Simulation summary

compound, case, functional, smallest bonded Zr–O distance [Å], d_max(Zr–O) [Å], interatomic distance of the Zr-N bond (substrate to adsorbate) [Å]
bare monoclinic ZrO2(-111), "surface Zr atom (bonded to 6 O, and to N of the adsorbate; 0.9 Å below the adsorbate-free surface's top heavy atom; one of 2 alike) beside intact adsorbed HfCp(NMe2)3, coverage 0.75 per nm²", r²SCAN+rVV10, 2.08, 2.28, 2.33